DFT results

WC gives the (11-20) facet of RbSbTe2 [R3m] (8.9 Å film) (remark: doubtful: it includes the strain energy of another functional's geometry) an E_surf of 0.31 J m-2.